r2SCAN meta-GGA predicts that NbMo5N6 (C2/m) (-1.5% uniaxial strain along [001]) has a volume of 10.1 Å³/atom.